Computed values

dehydrated amorphous SiO2 with 1.4 free OH groups per nm² and strained, exposed Si atoms, reaction Hf(MeCp)2Me(OMe) → Hf(MeCp)2(OMe)* + Me* (opening one of the surface's Si-O bonds; Hf(MeCp)2Me(OMe) = methoxo(methyl)bis(methylcyclopentadienyl)hafnium), 1.45 nm² supercell by r²SCAN+rVV10 (remark: one patch of a glass that a learned potential made; the slab has a lower form) => Hf–O separation at the saddle point for the bond that forms 2.22 Å, C–Si separation at the saddle point for the bond that forms 2.52 Å, d_TS(Hf–C) of the bond cleaved in the reaction 2.37 Å, d_TS(O–Si) of the bond cleaved in the reaction 1.73 Å, lower bound on the imaginary frequency of the transition state 199 cm⁻¹, zero-point energy of the transition state less that of the separated reactants 0.12 eV
(0001) face of ruthenium with atomic oxygen adsorbed in one of every four hcp hollows (2×2 periodicity), reaction Hf(MeCp)2Me(OMe) → Hf(MeCp)2Me* + OMe* (Hf(MeCp)2Me(OMe) = methoxo(methyl)bis(methylcyclopentadienyl)hafnium), 1.01 nm² supercell by r²SCAN+rVV10 (remark: crowded by its periodic images) => d_TS(Hf–O) of the bond cleaved in the reaction 3.33 Å, lower bound on the imaginary frequency of the transition state 217 cm⁻¹